Compound & Symmetry & System & Method & Remark & Result \\
\hline
(1 1 0)-oriented BaHo2PdO5 surface & P4/mbm & outermost layer a half layer of Ba2O2, subsurface Ho & r2SCAN & - & O surface-atom displacement along the outward normal, referenced to the slab center -0.03 Å \\
Bi3O2S3 & I4/mmm & - & r2SCAN+rVV10 & - & calculated min. direct gap 0.52 eV; calculated fundamental gap including spin–orbit effects 0.09 eV \\
Ag1 In5 Se8 & P-42m & Tb on the Ag site, in the growth environment that most promotes this defect & r2SCAN+rVV10 with HSE06 band edges & further charges may be stable & energy of formation for net charge +2 with the electron chemical potential at the VBM -0.22 eV; energy of formation for net charge +1 with the electron chemical potential at the VBM 0.90 eV; energy of formation for net charge 0 with the electron chemical potential at the VBM 2.06 eV \\
Ge(SO3)2 & P2_1/c & Ge-site As (AsGe) & HSE06 & - & (+/-) level relative to the valence band maximum 2.83 eV; (+/-) level's depth below the conduction band minimum 2.24 eV \\
(0 0 1)-oriented Ba10Bi4O3 surface & I4/mmm & outermost layer BaBi, subsurface Ba2O & r2SCAN+rVV10 & - & electron work function 2.3 eV \\
YAgSn2S4 & P2/m & (100) surface, ending in half a plane of AgSn over 2 S & r2SCAN & - & E_surf 0.2 J m⁻² \\
Lu4Zr3O12 & P1 & O vacancy (VO), on the 1a site, fractional coordinates 0.57, 0.12, 0.46 & r2SCAN with HSE06 band edges & further charges may be stable & (-/2-) level relative to the valence band maximum 5.24 eV; (-/2-) level's depth below the conduction band minimum 0.71 eV \\
Mg4Rh7P6 & Im-3m & (100) surface, ending in P over Mg4Rh2 and, on the other side, ending in Rh5P4 over P & r2SCAN & - & surface energy averaged over both terminations 1.64 J m⁻²; mean tensile surface stress averaged over in-plane directions 2.7 N/m \\
Al2CS & I-42d & - & r2SCAN with HSE06 band edges & - & p-type Fermi-level pinning energy relative to the valence band maximum 1.15 eV; n-type doping limit (E_CBM − EF) -0.78 eV \\
(1 1 0)-oriented Ca3CuIrO6 surface & C2/c & outermost layer O, subsurface Ca, from the bulk band edges & r2SCAN & - & ionization energy 4.0 eV \\
Ba2ZnMoO6 & Fm-3m & N on O's site & r2SCAN with HSE06 band edges & - & (3+/2+) level relative to the valence band maximum 1.22 eV; (3+/2+) level's depth below the conduction band minimum 2.40 eV \\
PrErH2Cl4 & P-6m2 & Er on Pr's site, in equilibrium with the phases into which the crystal would decompose & r2SCAN+rVV10 with HSE06 band edges & Its formation energy is below zero at every Fermi level, so either the crystal takes up this defect in bulk, or a competing phase that would limit it isn't listed & energy of formation for net charge +1 with the electron chemical potential at the VBM -1.19 eV; energy of formation for net charge 0 with the electron chemical potential at the VBM -0.13 eV \\